{"formula": "TaSi4C5", "sg": "#156", "xc": "PET-MAD-S 1.6 (machine-learned potential)", "isotropic shear modulus μ (Hill approximation) [GPa]": 142.9, "isotropic Young's modulus in the Voigt–Reuss–Hill (VRH) scheme [GPa]": 348.6, "stiffness matrix element C11 [GPa]": 428.9, "stiffness matrix element C12 [GPa]": 94.13, "stiffness matrix element C13 [GPa]": 84.26, "stiffness matrix element C33 [GPa]": 484.9}